First-principles data

With PBE, we obtain for Hg1 Sn1 Sr2 (space group Fm-3m) a computed minimum vertical gap between the valence and conduction bands of 0.40 eV.
With r²SCAN, we obtain for Hf1 Mo1 Sn4 (space group F222) a B_0 of 100 GPa.
With r²SCAN+rVV10, we obtain for Nb2 Pd1 S4 (space group Pbam) a mean atomic volume of 22 Å³ per atom.
Calculations on Ag1 F8 Sb1 (space group C2/m) with r²SCAN yield a total magnetic moment per atom of 0.0 Bohr magnetons per atom.